DFT results

## marcasite FeTe2 (space group Pnnm), (001) surface, 3.9 Å film
PBE results
remark: doubtful
density of electronic states g(E) within roughly 0.2 eV on either side of the Fermi level: 0.971 states/eV per atom

## (100)-oriented monoclinic Ge2Si6VW3 surface (space group C2/m), slab thickness = 7.9 Å
PBE results
remark: doubtful: it includes the strain energy of another functional's geometry
surface energy: 2.01 J/m2

## orthorhombic KNaTe (space group Pnma)
PBE+D4 results
remark: doubtful: it includes the strain energy of another functional's geometry
ΔH_f: -0.95 eV/atom

## monoclinic C4GeSi5 (space group Cm)
r²SCAN results
density of electronic states g(E) within roughly 0.4 eV on either side of the Fermi level: 0.092 states/eV per atom

## (100)-oriented orthorhombic Ge2NiPd surface (space group Pmn21), slab thickness = 14.3 Å
optB88-vdW results
density of electronic states g(E) within roughly 0.2 eV on either side of the Fermi level: 0.421 states/eV per atom

## monoclinic MgO2Sn (space group Pm), gallium substitutional on magnesium (Ga_{Mg}) (site 2 of 3), substitution level 1/6
PBEsol+D3(BJ) results
remark: doubtful
net spin magnetic moment per cell: 0.001 Bohr magnetons
maximum spin magnetic moment on a single atom: 0.000 Bohr magnetons

## monoclinic AgCuIn2NiPd3 (space group Pm)
PBEsol results
calculated bandgap: 0.00 eV

## Hf4CN3 (space group C2/m), Zr substituting for Hf (next to 1 C and 5 N), 12.5% Zr
r²SCAN results
cell parameter a: 10.68 Å
length of lattice vector b: 3.219 Å
lattice parameter c: 5.576 Å
average distance from the dopant site to its 6 nearest neighbors: 2.305 Å
relative variation of the volume per atom: 0.646 %

## tetragonal Al4C4Th (space group I4/m), zinc substitutional on aluminum (Zn_{Al}), substitution level 1/12
r²SCAN results
density of electronic states g(E) within roughly 0.4 eV on either side of the Fermi level: 0.247 states/eV per atom

## (100)-oriented orthorhombic AgCoIr surface (space group Imm2), slab thickness = 4.0 Å
PBE results
net magnetic moment μ: 0.90 μB/atom

## tetragonal In4K (space group I4/mmm)
r²SCAN results
density of electronic states g(E) within roughly 0.4 eV on either side of the Fermi level: 0.323 states/eV per atom

## triclinic La8O4S5Se3 (space group P1)
PBEsol+D3(BJ) results
calculated bandgap: 2.09 eV